{"compound": "Hf2SnO6", "space_group": "P-3m1", "method": "DFT (PBE)", "electron effective mass m* [m_e]": 0.60}